We ran DFT-PBEsol on Ir₂Pt [I4/mmm] and found that its ρ0λ within the basal plane is 4.007 10⁻¹⁶ Ω m² and its ρ0λ along c is 5.168 10⁻¹⁶ Ω m². When ZrAgAl [I4mm] is calculated with DFT-r2SCAN, the ρ0λ within the basal plane is 14.55 10⁻¹⁶ Ω m² and the ρ0λ along c is 20.22 10⁻¹⁶ Ω m². When PtSiP₂ [P4̄m2] is calculated with DFT-r2SCAN, the ρ0λ within the basal plane is 17.52 10⁻¹⁶ Ω m² and the ρ0λ along c is 28.69 10⁻¹⁶ Ω m². We ran DFT-r2SCAN on BaLiCuSi [R3m] (using the BaPdCuSi cell parameters) and found that its ρ0λ within the basal plane is 19.05 10⁻¹⁶ Ω m² and its ρ0λ along c is 43.45 10⁻¹⁶ Ω m². We ran DFT-PBEsol on Zr₄Al [I4/m] and found that its ρ0λ within the basal plane is 12.80 10⁻¹⁶ Ω m², its ρ0λ along c is 9.250 10⁻¹⁶ Ω m², its VRH Poisson's ratio is 0.338, its polycrystalline longitudinal sound velocity is 4.895 km s⁻¹, its polycrystalline shear wave velocity is 2.419 km s⁻¹ and its θD from elastic constants is 293.6 K. When Pd₂PtAl [P4/mmm] is calculated with DFT-r2SCAN, the ρ0λ within the basal plane is 7.559 10⁻¹⁶ Ω m² and the ρ0λ along c is 10.71 10⁻¹⁶ Ω m². When MgPt₂In [P4/mmm] is calculated with SOGGA, the ρ0λ within the basal plane is 17.41 10⁻¹⁶ Ω m² and the ρ0λ along c is 7.302 10⁻¹⁶ Ω m². We ran DFT-PBEsol on SrCaRh₂Ge₂ [P4mm] and found that its ρ0λ within the basal plane is 16.74 10⁻¹⁶ Ω m², its ρ0λ along c is 15.25 10⁻¹⁶ Ω m², its VRH Poisson's ratio is 0.224, its polycrystalline longitudinal sound velocity is 3.985 km s⁻¹, its polycrystalline shear wave velocity is 2.376 km s⁻¹ and its θD from elastic constants is 283.0 K. When PdTeSe [P3m1] is calculated with DFT-PBEsol, the ρ0λ within the basal plane is 12.23 10⁻¹⁶ Ω m² and the ρ0λ along c is 16.19 10⁻¹⁶ Ω m². We ran AM05 on SrCuSi [P6̄m2] and found that its ρ0λ within the basal plane is 10.26 10⁻¹⁶ Ω m² and its ρ0λ along c is 55.87 10⁻¹⁶ Ω m². We ran DFT-PBEsol on CuAl₃ [P3̄m1] and found that its ρ0λ within the basal plane is 7.652 10⁻¹⁶ Ω m² and its ρ0λ along c is 6.816 10⁻¹⁶ Ω m². We ran DFT-r2SCAN on TiCu₂Al [P4/mmm] and found that its ρ0λ within the basal plane is 11.71 10⁻¹⁶ Ω m² and its ρ0λ along c is 5.608 10⁻¹⁶ Ω m². We ran DFT-PBEsol on MoCuAl [P4/nmm] and found that its ρ0λ within the basal plane is 13.37 10⁻¹⁶ Ω m², its ρ0λ along c is 47.28 10⁻¹⁶ Ω m², its VRH Poisson's ratio is 0.286, its polycrystalline longitudinal sound velocity is 6.158 km s⁻¹, its polycrystalline shear wave velocity is 3.369 km s⁻¹ and its θD from elastic constants is 465.8 K. When Hf₂ZrC₂N [I4mm] is calculated with DFT-PBEsol, the ρ0λ within the basal plane is 13.31 10⁻¹⁶ Ω m², the ρ0λ along c is 14.09 10⁻¹⁶ Ω m², the VRH Poisson's ratio is 0.196, the polycrystalline longitudinal sound velocity is 6.834 km s⁻¹, the polycrystalline shear wave velocity is 4.201 km s⁻¹ and the θD from elastic constants is 600.8 K. When InAlGe₂ [P4/mmm] is calculated with DFT-r2SCAN, the ρ0λ within the basal plane is 6.862 10⁻¹⁶ Ω m² and the ρ0λ along c is 17.36 10⁻¹⁶ Ω m². When MgScZr [P3m1] is calculated with DFT-PBEsol, the ρ0λ within the basal plane is 13.07 10⁻¹⁶ Ω m², the ρ0λ along c is 20.20 10⁻¹⁶ Ω m², the VRH Poisson's ratio is 0.291, the polycrystalline longitudinal sound velocity is 5.029 km s⁻¹, the polycrystalline shear wave velocity is 2.729 km s⁻¹ and the θD from elastic constants is 319.5 K. We ran DFT-PBEsol on Zr₂GaSb₃ [P4̄m2] and found that its ρ0λ within the basal plane is 15.76 10⁻¹⁶ Ω m², its ρ0λ along c is 94.21 10⁻¹⁶ Ω m², its VRH Poisson's ratio is 0.216, its polycrystalline longitudinal sound velocity is 5.014 km s⁻¹, its polycrystalline shear wave velocity is 3.017 km s⁻¹ and its θD from elastic constants is 355.2 K. When SrCa₂Al [P4/mmm] is calculated with DFT-r2SCAN, the ρ0λ within the basal plane is 19.02 10⁻¹⁶ Ω m² and the ρ0λ along c is 13.61 10⁻¹⁶ Ω m². We ran DFT-r2SCAN on V2AlC [R3m] and found that its ρ0λ within the basal plane is 8.275 10⁻¹⁶ Ω m², its ρ0λ along c is 31.82 10⁻¹⁶ Ω m² and its ΔE (vs. P63/mmc phase) is 15.82 meV/atom. We ran DFT-PBEsol on BaRuZnGe₂ [I4̄m2] and found that its ρ0λ within the basal plane is 12.69 10⁻¹⁶ Ω m², its ρ0λ along c is 40.24 10⁻¹⁶ Ω m², its VRH Poisson's ratio is 0.293, its polycrystalline longitudinal sound velocity is 3.776 km s⁻¹, its polycrystalline shear wave velocity is 2.043 km s⁻¹ and its θD from elastic constants is 246.5 K. We ran DFT-PBEsol on Ti₂NbNi [P4/mmm] and found that its ρ0λ within the basal plane is 6.571 10⁻¹⁶ Ω m² and its ρ0λ along c is 13.39 10⁻¹⁶ Ω m². When In [I4/mmm] is calculated with DFT (LDA), the ρ0λ within the basal plane is 7.142 10⁻¹⁶ Ω m² and the ρ0λ along c is 6.824 10⁻¹⁶ Ω m². We ran DFT-PBEsol on CaRh₃SiGe [P6̄m2] and found that its ρ0λ within the basal plane is 32.09 10⁻¹⁶ Ω m², its ρ0λ along c is 6.463 10⁻¹⁶ Ω m², its VRH Poisson's ratio is 0.271, its polycrystalline longitudinal sound velocity is 6.028 km s⁻¹, its polycrystalline shear wave velocity is 3.379 km s⁻¹ and its θD from elastic constants is 441.2 K. When PdInSb [P3m1] is calculated with DFT-PBEsol, the ρ0λ within the basal plane is 8.136 10⁻¹⁶ Ω m² and the ρ0λ along c is 15.12 10⁻¹⁶ Ω m².